Simulation summary

tetragonal ordered Hg₀.₇₅Zn₀.₂₅Se in I-42m, #121 by hybrid DFT (HSE06) => formation energy per atom -0.4 eV per atom